{"compound": "amorphous InGaZnO4 of low density (5.24 g/cm³)", "system": "In atom (bonded to 5 O and 1 H; to 5 O without the defect; 1.96 Å from the defect) at interstitial H (charge -1; as H on metal; nearest metals Ga at 1.6 Å, In at 2.0 Å, Ga at 2.9 Å, Ga at 3.1 Å and Ga at 3.1 Å)", "method": "DFT-r2SCAN", "remark": "not checked against measurements; a learned potential made the glass; usually not the lowest form at this charge; without the cell's charged background, about 0.2 eV higher per unit of positive charge; with the core hole its sign may differ", "In 1s binding energy shift in the initial-state approximation, relative to the In mean in the pristine film [eV]": 0.04, "In 1s binding energy shift without final-state effects, relative to the same atom in the absence of the defect [eV]": -0.29}